wurtzite gallium nitride, aluminum–vacancy complex (Al_Ga–v_Ga), charge -2, C1 symmetry, local vibrational mode: the highest of 5 found about its light atoms, mainly a stretch of N-Al; HSE06 at r2SCAN's lattice; harmonic wavenumber 851 cm⁻¹
a single Sb adatom on 4H-SiC(0001), with one H on each top Si atom; r2SCAN+rVV10 (remark: it has partly or wholly broken a bond of the surface); adatom–H bond length (shortest) at the most stable site 1.71 Å; adatom z coordinate at its ground-state site, with the clean surface's topmost atom at z = 0 1.17 Å; QTAIM (Bader) charge at the minimum-energy site 0.32 e; adatom spin moment magnitude (Hirshfeld) at the preferred adsorption site 0.81 μ_B
α-cristobalite SiO2(101) surface with 4.9 single silanol groups/nm², reaction O-GaEt2* + H → O-GaEt(CH2CH2)* + H2 (hydrogen abstraction by a radical; following O-H* + GaEt3 → O-GaEt2* + C2H6; the grafted Ga is bonded to one O and one OH of the surface), A_cell = 1.63 nm²; HSE06-D3(BJ)//r2SCAN+rVV10; computed energy gap of the unreacted thin slab including surface states 5.45 eV; highest occupied level of the slab relative to the vacuum level before the reaction -6.72 eV; E_LUMO of the slab vs. vacuum (before the step) -1.28 eV; computed thin-slab E_g at the TS including surface states 2.99 eV; computed energy gap of the reacted thin slab including surface states once any gaseous product has left 3.20 eV; vacuum-aligned highest occupied eigenvalue of the slab in the final state without any gas-phase product -4.68 eV
ferroelectric orthorhombic hafnium oxide, silicon–vacancy complex (Si_Hf–v_O), charge -3, spin 1/2, on the O site with 3 Hf at a mean 2.10 Å, about C1 symmetry, nucleus: O with 4 Hf at 2.14 to 2.23 Å, 3.47 Å from the atom with the most spin; DD-PBE0 on HSE06 geometries (remark: the electron may be partly the host's own); ¹⁷O A_iso -13.9 MHz; ¹⁷O dipolar hyperfine coupling T (A∥ = a_iso + 2T) -5.23 MHz; ¹⁷O quadrupole coupling constant 1.25 MHz; integrated spin magnetization in the atom's Voronoi volume 0.062 electrons
dissociation of adsorbed N2H4 into 2 adsorbed NH2 on Mo(110) at an acac precoverage of 2.3 nm⁻², 1.75 nm² cell, acac: acetylacetonate; RPBE//rev-vdW-DF2 (remark: not checked against measurements; the layer rearranges into a lower form than its reference; the layer has a lower arrangement that the search missed); reaction energy at infinite separation of the adsorbed species -2.29 eV
GaF3 bulk in R-3c, etch reaction GaF3(s) + CH3SH(g) → GaF2(SCH3)(g) + HF(g); r2SCAN+rVV10; energy of the overall reaction per atom removed 2.62 eV
aqueous Cd-Se scission with OH⁻ as the etching species (Cd(OH)(H2O)2-SeH cluster for CdSe), 3 extra explicit H2O, [etchant] = 1 M, hydrolysis pathway; ωB97M-V/SMD//B3LYP-D4 (remark: this method missed its lab check; the metal has fewer neighbors than in many solids, so may react far more easily than its film; the metal may hold too few waters; ωB97M-V's barriers on metals are below measured ones); gas-phase electronic energy term in the Gibbs free energy barrier ΔG‡ at 25 °C 127.8 kJ mol⁻¹; implicit solvation contribution to the free energy barrier at 25 °C -63.3 kJ mol⁻¹; zero-point component ΔE_ZPE of the Gibbs activation energy at 25 °C -4.7 kJ mol⁻¹; finite-temperature enthalpy correction to the Gibbs free energy barrier (without ZPVE) at 25 °C 1.5 kJ mol⁻¹; activation entropy term −TΔS‡ at 25 °C -3.5 kJ mol⁻¹
2×1-reconstructed Si(100) slab with both atoms of every dimer singly F-terminated, Si atom (in C6H15O3Si; bonded to 3 O, and to F of the surface) of reacted Si(OEt)4 (split into C6H15FO3Si (with F from the slab, with no bond to the surface) and C2H5O (on Si)), adsorbed at an areal density of 0.85/nm²; r2SCAN ΔSCF on r2SCAN+rVV10 geometries (remark: not checked against measurements; other products may be lower); core-level Si 2p3/2 binding-energy shift (relative to Si bonded to 4 O in gaseous Si(OEt)4) 0.62 eV; initial-state part of the Si 2p3/2 shift (relative to Si bonded to 4 O in gaseous Si(OEt)4) 1.50 eV; final-state (screening) part of the Si 2p3/2 shift (relative to Si bonded to 4 O in gaseous Si(OEt)4) -0.88 eV